Cu$_2$SiS$_3$ (Cmc2$_1$, No. 36), +2% uniaxial strain along [100] by DFT-r2SCAN => longest distance from Si to its first shell of neighbours 2.249 Å, mean transverse strain -0.549 %
WSi2C3 (Imm2), +0.75% uniaxial strain along [001] by DFT-r2SCAN => longest distance from Si to its first shell of neighbours 1.902 Å, mean transverse strain -0.228 %
coesite (SiO2) (C2/c), +2.4% biaxial strain in the (100) plane by DFT-r2SCAN => longest distance from Si to its first shell of neighbours 1.631 Å, strain normal to the (100) plane -1.195 %
PbSiGe$_2$ (C2/m, No. 12), +2% uniaxial strain along [010] by DFT-r2SCAN => longest distance from Si to its first shell of neighbours 2.689 Å, mean transverse strain -0.497 %
Ge3Si (Pmma) by DFT-r2SCAN => longest distance from Si to its first shell of neighbours 2.410 Å
beta-zirconium monosilicide (Cmcm, No. 63) by DFT-r2SCAN => longest distance from Si to its first shell of neighbours 2.911 Å
SiGe (Pmma, No. 51) by DFT-r2SCAN => longest distance from Si to its first shell of neighbours 2.401 Å
Ge$_2$SiN$_4$ (Imma, No. 74) by DFT-r2SCAN => longest distance from Si to its first shell of neighbours 1.915 Å